First-principles data

r²SCAN+U+rVV10 predicts that W2Cl7 (space group No. 131) has a net spin moment of 0.00 Bohr magnetons per atom.
DFT (r2SCAN) predicts that ZrTiGa (space group No. 129) has a net spin moment of 0.29 Bohr magnetons per atom.
DFT (r2SCAN) gives Ti2NiPt (space group No. 25) (remark: the magnetic order is undecided) a net spin moment of 0.00 Bohr magnetons per atom.
hybrid DFT (HSE06) gives Na2HfO3 (space group No. 12) a net spin moment of 0.00 Bohr magnetons per atom.